DFT results

r²SCAN + SOC gives free holes in SnGeS3 [P21/c] a Seebeck coefficient α for a doping density of 1e+18/cm³ at 900 K of 631 μV/K, a Seebeck coefficient α for a doping density of 1e+19/cm³ at 900 K of 433 μV/K, a Seebeck coefficient α for a doping density of 1e+20/cm³ at 900 K of 244 μV/K and a Seebeck coefficient α for a doping density of 1e+21/cm³ at 900 K of 98 μV/K.
r²SCAN + SOC predicts that free holes in Ba2YInO5 [Cmc21] (remark: The holes are so heavy that they may hop rather than move in bands, which the calculation assumes) has a Seebeck coefficient α for a doping density of 1e+18/cm³ at 900 K of 868 μV/K, a Seebeck coefficient α for a doping density of 1e+19/cm³ at 900 K of 670 μV/K, a Seebeck coefficient α for a doping density of 1e+20/cm³ at 900 K of 472 μV/K and a Seebeck coefficient α for a doping density of 1e+21/cm³ at 900 K of 276 μV/K.